Crystal & Space group & Case & Functional & Computed energy band gap [eV] \\
\hline
orthorhombic HfTiSi$_{4}$ & Amm2 & +2.4% uniaxial deformation along [100] & r²SCAN & 0.00 \\
natroxalate (NaCO2) & - & -1% uniaxial strain along [010] & HSE06@PBE & 5.28 \\